Calculated properties

Formula	Case	Method	Remark	Result
the first transition state in the aqueous cleavage of the Si-O bond of Si(OH)2F-OSiH3 (a cluster model of SiO2) by water (helped by acetic acid)	3 further explicit waters, etchant at 1 mol/L, associative path; at this point: Si-O forms	ωB97M-V/SMD//B3LYP-D4	-	Wiberg bond order between the central Si and the leaving O 0.67; charge of the central Si in Knizia's intrinsic atomic orbital scheme 1.95 e; intrinsic atomic orbital (IAO) charge of the departing oxygen -1.01 e; Wiberg index of the developing Si···O bond 0.21
AlMe2Cl adsorbed on fluorinated monoclinic ZrO2(-111), with 18.0 F per nm²	coverage 0.75 per nm², intact	RPA@PBEsol//r²SCAN+rVV10	not checked against measurements; counts from the monomer, though the vapour can be largely dimers; the surface is metastable, as it has a lower form; at best metastable, as a reacted form is lower in r2SCAN+rVV10; a bond of the surface opens	adsorption energy (negative if bound) -1.30 eV
pristine RuAl(110)	surface Ru atom (bonded to 8 Al and 6 Ru; 2.1 Å below the surface's top heavy atom; one of 8 alike)	r²SCAN ΔSCF on r²SCAN+rVV10 geometries	its lab check passed, but had no case like this; its calibration, in a metal, may not carry over	Ru 3d5/2 XPS peak position on a Fermi-referenced binding-energy scale calibrated with one measured line 278.81 eV
the gas-phase abstraction Ru(chd)(CO)3 + CH3 → Ru(cyclo[CH2CHCHCHCHCH])(CO)3 + CH4	chd: 1,3-cyclohexadiene	ωB97M-V//ωB97X-D3(BJ)	-	ratio of the Eckart tunneling-corrected to the uncorrected rate constant for the highest TS at 100 °C 5.1; ratio of the Eckart tunneling-corrected to the uncorrected rate constant for the highest TS at 200 °C 2.6; ratio of the Eckart tunneling-corrected to the uncorrected rate constant for the highest TS at 300 °C 1.9; ratio of the Eckart tunneling-corrected to the uncorrected rate constant for the highest TS at 400 °C 1.6